According to r2SCAN meta-GGA, Y2HfZrP4 (space group P2/m) has a R at λ = 450 nm of 39 %, a R at λ = 550 nm of 32 %, a R at λ = 633 nm of 29 % and a R at λ = 650 nm of 29 %.
According to HSE06 hybrid DFT, Np2AmO6 (space group P-3m1) has a calculated bandgap energy of 0.0 eV.
According to HSE06 hybrid DFT, Na6HfO5 (space group I4mm) has a calculated bandgap energy of 4.0 eV.
According to r2SCAN meta-GGA, Zr12AuIn3 (space group P4/mmm) has an In 5p orbital occupancy per atom of 2.5 and an occupied In 5p band center relative to the Fermi level of -2.28 eV.